First-principles data

pyrochlore Hg₂Ni₂SF₆ was studied in r2SCAN+U, where its fluorine electric field gradient (EFG) asymmetry parameter equals 0.29. Within r²SCAN, YZrPt [Pnma, no. 62] is found to have an optical dielectric constant (real part, 633 nm) of 2.2 and an imaginary part of the relative permittivity at 633 nm of 18. ZrNbCu2Ge4 [P4mm] was studied in r²SCAN, where its ⟨V_Bader⟩(Zr) equals 14.1 Å^3, its ⟨V_Bader⟩(Nb) equals 14.8 Å^3, its ⟨V_Bader⟩(Cu) equals 12.5 Å^3 and its ⟨V_Bader⟩(Ge) equals 18.1 Å^3. VOTe [Pmmn, no. 59] was studied in r2SCAN+rVV10, where its plasma energy equals 4.28 eV, its root mean square (RMS) electron velocity on the Fermi surface equals 6.33 ×10⁵ m/s, its product of resistivity and mean free path equals 20.5 ×10⁻¹⁶ Ω m², its lowest free-carrier plasma energy equals 1.27 eV, its maximum plasma energy ħω_p equals 6.71 eV and its ρλ along the most favorable axis equals 9.98 ×10⁻¹⁶ Ω m². SrPt₂O₄ [I4₁/a, no. 88] was studied in r²SCAN, where its spectral position of the reflectivity minimum equals 540 nm and its reflectivity at the bottom of the spectral dip equals 5 %. Sr₂MgPd₃As₄ [P-4m2, no. 115] was studied in r²SCAN, where its optical dielectric constant (real part, 633 nm) equals -3.0 and its imaginary part of the relative permittivity at 633 nm equals 5.6. Sc₃Au₂Al₃ [P-62m, no. 189] was studied in r²SCAN, where its resistivity–mean free path product along the worst axis equals 25.2 ×10⁻¹⁶ Ω m². Within r2SCAN+rVV10, C₆H₁₈F₄GeP₂ [P2₁/c, no. 14] is found to have an average electron effective mass of 2.00 m0. LaInGe₂ [P4/mmm, no. 123] was studied in r²SCAN, where its width of the energy range where the principal components of Re ε differ in sign equals 0.00 eV and its avg. Im ε_inter for λ from 800 to 2500 nm equals 44. Sr₂FeGeO₆ [Fm-3m, no. 225] was studied in r2SCAN+U, where its Fermi-level density of states equals 0.34 per eV per atom. BaRhSn₃ [I4mm, no. 107] was studied in r²SCAN, where its bulk modulus B equals 68 GPa. Within r2SCAN+rVV10, Cs₂TlCl₅ [Pnma, no. 62] is found to have a ⟨V_Bader⟩(Cs) of 37.7 Å^3, a ⟨V_Bader⟩(Tl) of 17.7 Å^3 and a ⟨V_Bader⟩(Cl) of 32.0 Å^3. Within r²SCAN, TiTaMoRu [P4mm, no. 99] is found to have an avg. Im ε_inter for λ from 800 to 2500 nm of 29. Sc2Rh2In3 [C2/m] was studied in r²SCAN, where its CIELAB lightness equals 74, its a* equals 0.00, its CIE 1976 b* coordinate equals -2 and its chroma C* equals 2. LaZrNi₁₀ [Pmmm, no. 47] was studied in r²SCAN, where its ⟨V_Bader⟩(La) equals 19.1 Å^3, its ⟨V_Bader⟩(Zr) equals 13.6 Å^3 and its ⟨V_Bader⟩(Ni) equals 12.6 Å^3. Within r2SCAN+rVV10, C₁₁H₁₆Cl₂N₂O₂Zn [P-1, no. 2] is found to have a Zn–O nearest-neighbor distance of 1.96 Å and a Zn–Cl nearest-neighbor distance of 2.23 Å.